Task: estimate the GGA-PBEsol result for NaPbAs (P4₂/mmc).
Answer: density of states N(E) averaged over approximately EF ± 0.2 eV 0.281 states/eV per atom

Task: estimate the r²SCAN result for OsRuB₄ (Pmm2) (under biaxial strain of +2% in the (001) plane).
Answer: density of states N(E) averaged over approximately EF ± 0.2 eV 0.193 states/eV per atom, E(ε) − E(0) 14.35 meV/atom and ⟨σ∥⟩ (tension positive) 12.18 GPa

Task: estimate the WC result for TiCoNi₂Al₂ (P3m1) (under biaxial strain of +2% in the (0001) plane).
Answer: density of states N(E) averaged over approximately EF ± 0.2 eV 0.813 states/eV per atom, E(ε) − E(0) 10.95 meV/atom and ⟨σ∥⟩ (tension positive) 7.241 GPa

Task: estimate the LDA result for MoAs₂ (C2/m).
Answer: density of states N(E) averaged over approximately EF ± 0.2 eV 0.339 states/eV per atom

Task: estimate the optB88-vdW result for WTiS₂Se₂ (P-6m2).
Answer: density of states N(E) averaged over approximately EF ± 0.2 eV 0.141 states/eV per atom

Task: estimate the GGA-PBE result for ZrWSiN (R3m).
Answer: density of states N(E) averaged over approximately EF ± 0.2 eV 0.610 states/eV per atom and mean Fermi speed 3.547 10⁵ m/s

Task: estimate the r²SCAN result for HfMoCSi (R3m).
Answer: density of states N(E) averaged over approximately EF ± 0.2 eV 0.274 states/eV per atom and mean Fermi speed 3.625 10⁵ m/s

Q: What does GGA-PBEsol give for Lu₂NiSiS₆ (P4/mmm)?
A: The density of states N(E) averaged over approximately EF ± 0.2 eV is 0.386 states/eV per atom.